Task: estimate the r2SCAN ΔSCF on r2SCAN+rVV10 geometries result for an O atom (in CO; bonded to C) of reacted CO (turned into C2H3O (with CH3 from the slab, on Si)) on amorphous SiO₂ (OSiMe3: 2.1 nm⁻², OH: 2.1 nm⁻²) (coverage 0.69 per nm²) (remark: not checked against measurements; one small patch, and a learned potential made the glass; the surface is metastable, as it has a lower form; other products may be lower).
Answer: O 1s core-electron binding energy shift (ΔCEBE) relative to O bound to C in an isolated CO molecule -6.11 eV, O 1s binding-energy shift excluding final-state relaxation, relative to O bound to C in gaseous CO -3.32 eV and final-state effect on the O 1s core-electron binding energy shift from O bonded to C in gaseous CO -2.79 eV

Task: estimate the DD-PBE0 result for Ge self-diffusion along the Σ9 (221)[1-10] symmetric tilt grain boundary in diamond-cubic Ge (charge 0) (remark: not checked against measurements).
Answer: energy barrier for germanium-vacancy migration parallel to [11̄0] 0.27 eV and Ge self-interstitial Em ∥ [114̄] 0.96 eV

Q: What does DFT (r2SCAN) give for a Si–H defect pair (Si_Ga–Hᵢ) in GaP (charge 0, C3v symmetry, local vibrational mode: the highest of 4, mainly a stretch of Si-H) (remark: the neighbours' giving way would lower it by roughly 2%)?
A: The single-mode anharmonic fundamental ν01 is 1744 1/cm, the anharmonic wavenumber of the first overtone is 3407 1/cm, the anharmonic fundamental frequency with H replaced by D is 1266 1/cm, the anharmonicity-corrected H/D isotopic wavenumber ratio is 1.377 and the (ν_anh − ν_harm)/ν_harm is -4.6 %.

Task: estimate the LAK ΔSCF on r2SCAN geometries result for the O atom (of those within 4 Å) whose 1s level changes most at an O vacancy holding one H (charge +1) in a-InGaO (In:Ga = 3:1) (remark: not checked against measurements; a learned potential made the glass; without the cell's charged background, about 0.2 eV higher per unit of positive charge; some sites aren't minima in HSE06; some sites include a lasting rearrangement of the glass).
Answer: avg. ΔBE(O 1s) (24 sites, vs. mean O BE of the defect-free film) 0.20 eV, lowest O 1s core-level shift among 24 sites, relative to the mean O 1s binding energy of the defect-free film -0.57 eV, highest O 1s core-level shift among 24 sites, relative to the mean O 1s binding energy of the defect-free film 0.87 eV, relative O 1s binding energy (O mean in the defect-free film set to zero), mean across the 4 sites with 2 In + 1 Ga coordination 0.09 eV, average O 1s chemical shift for oxygen bonded to 3 In (4 sites, relative to the mean oxygen binding energy in the defect-free film) -0.02 eV and relative O 1s binding energy (O mean in the defect-free film set to zero), mean across the 5 sites with 3 In + 1 Ga coordination 0.35 eV

Q: What does harmonic transition-state theory on optB88-vdW//rev-vdW-DF2 give for the elementary step CH₃NCH₂* → CH₃N* + CH₂* on CoSi₂(110) with mixed Co/Si termination (remark: the same calculation in rev-vdW-DF2 missed its lab check on barriers)?
A: The log10 k_fwd (s⁻¹) at 200 °C is 3.6, the log10 k_fwd (s⁻¹) at 300 °C is 5.3, the log10 k_fwd (s⁻¹) at 400 °C is 6.5, the log10 of the reverse rate coefficient in s⁻¹ per surface site at 300 °C, for unit coverages of the reacting species is -2.2 and the log10 of the reactive sticking coefficient at 300 °C is 0.0.

Task: estimate the rev-vdW-DF2 result for cyclo[CH₂CH₂CH₂CH₂CH₂CH₂CH₂CH₂]* → cyclo[CH₂CH₂CH₂CH₂CH₂CH₂CH₂CH]* + H* on Al/Cu-terminated θ-CuAl₂(101) (remark: this method missed its lab check).
Answer: Ea from the adsorbed reactant 1.53 eV and apparent activation barrier, referenced to the gas-phase reactant 1.03 eV

Task: estimate the r2SCAN+rVV10//rev-vdW-DF2 result for EtCpH adsorbed on Al-terminated Ni2Al3(10-11) (EtCpH: 1-ethylcyclopentadiene) (remark: the same calculation in rev-vdW-DF2 missed its lab check).
Answer: adsorption energy E_ads (negative = bound) -2.10 eV and formation energy referenced to gas-phase CH₄ and H₂ 5.92 eV

Task: estimate the r2SCAN molecular dynamics result for one impact of a neutral 50 eV Ar atom on hydroxylated monoclinic HfO2(-111), with 2.3 terminal OH, 2.3 bridging OH and 2.3 H2O per nm² (incident along the normal, on a line that passes 1.16 Å from H 0.2 Å above the top and 1.18 Å from O 0.3 Å below the top, slab at 0 K, depths below the host's highest atom, negative above it) (remark: the total energy wasn't well conserved; one trajectory, not a mean).
Answer: projectile's kinetic energy 28 fs into the simulation 30.65 eV, projectile's kinetic energy 34.3 fs into the simulation 22.35 eV, projectile's kinetic energy 43.5 fs into the simulation 4.71 eV, projectile's kinetic energy 68.4 fs into the simulation 6.10 eV, projectile's kinetic energy 108.6 fs into the simulation 8.69 eV and projectile's kinetic energy 137.6 fs into the simulation 8.60 eV

Task: estimate the hybrid DFT (HSE06) result for interstitial Ni in zinc-blende ZnS (F-43m) (remark: a lower state may be missing; a further charge may be stable; this method missed its lab check).
Answer: most positive stable charge state 2 e and lower end of the stable charge-state range 0.00 e

Task: estimate the DFT (r2SCAN) result for Tm-substituted polar orthorhombic Hf₀.₅Zr₀.₅O₂ with Tm on 6.25% of cation sites and 1.56% of the O sites vacant to compensate it (stress-free, one quasi-random Hf15Zr15Tm2O63 cell, single domain, axis 1 the long one and 3 along the polarization as counted from fluorite) (remark: not checked against measurements).
Answer: piezoelectric coefficient e33 -1.22 C m⁻², piezoelectric coefficient e31 -1.50 C m⁻², piezoelectric coefficient e32 -1.52 C m⁻², piezoelectric coefficient e15 -0.23 C m⁻² and piezoelectric coefficient e24 0.65 C m⁻²

Task: estimate the B3LYP-D4/C-PCM result for the third reaction intermediate for H₂PO₄⁻-induced rupture of the Si-N bond in a Si(NH₂)F₂-NHSiH₃ cluster representing silicon nitride, in aqueous solution (3 further explicit waters, etchant at 1 mol/L, associative path; at this point: adduct).
Answer: silicon–nitrogen separation along the bond to the leaving group 1.939 angstrom

Q: What does PBEsol on r2SCAN geometries give for the recoil ejection of In from the surface of pristine (110) facet of InP (kick along the outward normal to the In atom, which has 3 In-P bonds to the surface and lies 0.64 Å below the highest atom, 1.47 nm² cell at 0 K) (remark: not checked against measurements)?
A: The unrelaxed removal energy of neutral In (all atoms fixed) is 6.35 eV.

Q: What does r2SCAN on HSE06 geometries give for interstitial Mo in wurtzite GaN (P63mc) (charge +2, spin 1, about Cs symmetry, nucleus: Ga with 4 N at 1.94 to 1.96 Å, 3.68 Å from the atom with the most spin, mean of 2 alike)?
A: The nuclear quadrupole coupling constant (NQCC) of gallium-69 is 6.30 MHz and the spin-up minus spin-down electron count in the atom's Voronoi cell is 0.008 electrons.

Task: estimate the r2SCAN+rVV10//rev-vdW-DF2 result for the reaction AlH3(N(CH3)3)* → AlH2(N(CH3)3)* + H* on Al/Ni-terminated NiAl(110) precovered with 3.0 (EtCp) per nm² (1.64 nm² cell) (remark: the same calculation in rev-vdW-DF2 missed its lab check on clean surfaces' barriers; the clean surface's cell may differ in width).
Answer: ΔΔE_TS (covered − clean, each vs. gas phase) 1.00 eV

Q: What does DFT (r2SCAN) give for a single W interstitial in a-C:H with 36% H content (Fermi level at mid-gap) (remark: not checked against measurements; the glass is a bond-switching model; no lower charge was tried; an electronic state is unsure)?
A: The minimum-energy charge state q is 0.00 e.

Q: What does r2SCAN+rVV10//rev-vdW-DF2 give for Ni(CH3NC(CH3)NCH2)(Me-amd) adsorbed on Ni(111) (Me-amd: N,N'-dimethylacetamidinate) (remark: the same calculation in rev-vdW-DF2 missed its lab check)?
A: The formation energy relative to Ni(s), CH₄(g), NH₃(g) and H₂(g) is 8.34 eV.

Task: estimate the r2SCAN-D4//ωB97X-D3(BJ) result for the gas-phase protolysis RuH(O)F3 + H2 → RuH2(O)F2 + HF (remark: the same calculation in ωB97M-V missed its lab check on activation energies; a species has a lower, rearranged form).
Answer: 298 K activation enthalpy for the singlet channel measured from the separated-reactant asymptote 94.1 kJ mol⁻¹

Q: What does DFT (r2SCAN) give for a Ga atom (bonded to 4 O; 3.85 Å from the defect) at an O vacancy (charge 0; the missing O was bonded to 2 In and 1 Zn; nearest metals In at 1.7 Å, In at 2.2 Å, Zn at 2.4 Å, In at 3.0 Å and In at 3.1 Å) in amorphous In-Ga-Zn oxide (In:Ga:Zn = 2:1:3) (remark: such values missed their lab check; a learned potential made the glass)?
A: The ⁷¹Ga quadrupolar coupling constant C_Q is 11.6 MHz and the EFG tensor asymmetry is 0.73.

Q: What does r2SCAN+rVV10//rev-vdW-DF2 give for the elementary step Al(CH₃)₂ClF* → Al(CH₃)₂F* + Cl* on D0₂₃-type ZrAl₃(110) with Al termination (remark: the same calculation in rev-vdW-DF2 missed its lab check; the barrier may be too low, as DFT didn't follow the whole path)?
A: The Ea from the adsorbed reactant is 0.56 eV.

Q: What does rev-vdW-DF2 give for substitutional Ir at the Al site 2.2 Å below the Al/Rh-terminated RhAl(110) surface?
A: The height h of Ir above the top atoms of the bare surface is -2.11 angstrom, the Ir off-centering distance is 0.07 angstrom, the distance from the iridium atom to its nearest rhodium neighbor is 2.58 angstrom, the distance from the iridium atom to its nearest aluminum neighbor is 2.90 angstrom, the Ir Bader charge is -0.51 e and the maximum host-atom displacement is 0.14 angstrom.

Task: estimate the DFT (r2SCAN) result for substitutional Mg on Si sites at the (113) twin boundary of C54-TiSi₂ (most stable site, one solute atom per 0.72 nm², with a the shortest axis and c the longest).
Answer: distance between the magnesium solute and its closest silicon neighbor 2.77 angstrom, distance between the magnesium solute and its closest titanium neighbor 2.87 angstrom, net Bader charge of the Mg solute 1.56 e and atomic volume of the Mg solute (Voronoi) 16.6 Å^3

Q: What does r2SCAN+rVV10 give for a loss peak (mostly the O-H stretch of hydrogen-bonded OH bonded to In and Zr) in the infrared difference spectrum (after less before, reacting groups only, field normal to the surface, 20 cm-1 line width) of the step O-ZrCl3* + H2O → O-ZrCl2(OH)* + HCl (earlier: ZrCl4 binds at O-H and loses Cl as HCl) on a-InGaZnO₄ (6.9 OH/nm²) (1.2 nm² cell) (remark: such values missed their lab check in r2SCAN+rVV10; one small patch, and a learned potential made the glass; other bonds also changed, which the equation doesn't show; the product may have lower forms)?
A: The harmonic vibrational frequency is 2515 1/cm.

Q: What does hybrid DFT (HSE06) give for N_O near the a-Al₂O₃/a-InGa₃Zn₂O₈ interface (1.2 Å into the amorphous Al2O3 from interface 1, at a site bonded to 2 Al + 1 Ga) (remark: one site in one model)?
A: The net spin magnetic moment in charge state +4 is 1 μ_B, the distance from the N atom to its nearest bonded neighbor, O, in the +4 charge state is 1.140 angstrom, the IAO atomic charge of N for the defect in charge state +4 is 0.18 e and the maximum Hirshfeld spin moment on a single atom (N), charge state +4 is 0.60 μ_B.

Q: What does hybrid DFT (HSE06) give for a Bi–C defect pair (BiSi–CSi) in Si (charge 0, spin 1/2, about C3v symmetry, nucleus: Si with 4 Si at 2.35 to 2.36 Å, 8.14 Å from the atom with the most spin, mean of 3 alike)?
A: The spin-up minus spin-down electron count in the atom's Voronoi cell is 0.015 electrons, the net s-electron spin within the atom's projector augmented-wave sphere is 0.002 electrons, the PAW-sphere p spin population of the atom is 0.003 electrons and the d-orbital spin population in the atom's PAW sphere is 0.001 electrons.